Calculated properties

Q: What does PBEsol, Reuss's bound at 300 K give for B2 Nb1 (P63/mmc)?
A: The BR (300 K, PBEsol) is 226 GPa.

Q: What does DFT-r2SCAN give for Ag1 Bi1 Tl3 (Amm2)?
A: The formation enthalpy is 0.10 eV/atom.